[r2SCAN, with a whole hole] AlLiRb₂H₆ (Fm-3m), element: Al, hole: whole: Al K-edge energy at the first inflection point (full core hole) = 1562.6 eV, Al K-edge first-peak energy with a full core hole = 1563.2 eV, full-core-hole (FCH) Al 1s photoabsorption cross section at the lowest-energy peak = 0.379 Mb, photon energy of the most intense Al 1s NEXAFS resonance with a full core hole = 1563.2 eV